First-principles data

Calculations on the neutral Zr vacancy in ZrO2 [Pnma, No. 62] (24 atoms per supercell) with PBE0@PBE yield a theoretical widest gap near the Fermi level of 3.062 eV, a theoretical gap between filled and empty levels of 2.676 eV, a net spin moment of the cell of 4 μB and a largest spin moment on one atom of 0.513 μB. When undoped ZrO2 (phase not stated) is measured, the band gap is 5.8 eV (indirect). With DFT (PBEsol), we obtain for the (100) surface plane of ordered In0.2Ga0.8As [I-4, No. 82] (slab thickness = 13.7 Å) a surface energy of 0.9 J/m2. With DFT (PBEsol), we obtain for LuBiV2O8 [I-4, No. 82] an energy of mixing from LuVO4 and BiVO4 in the I41/a structure of 7.149 meV/atom. With DFT (PBE), we obtain for the (11-20) surface plane of wurtzite InAs (slab thickness = 8.7 Å) an ionization potential of 5.1 eV. In experiments on InAs (F-43m), the ionisation energy is 5.3 eV (photoemission threshold).